Simulation summary

r2SCAN meta-GGA gives Pb4SbBr5 (C2/m) an electron effective mass of 0.20 m0.
DFT (PBEsol) predicts that CsRbHgTe (P-43m) has an electron effective mass of 0.32 m0.
vdW-DF-cx predicts that zirconium(IV) molybdate (ZrMo2O8) (C2/m) ([001] axis strained uniaxially by -0.8%) has an electron effective mass of 0.95 m0.
PBEsol+D3(BJ) gives Al2TeS4 (C2/m) an electron effective mass of 0.37 m0.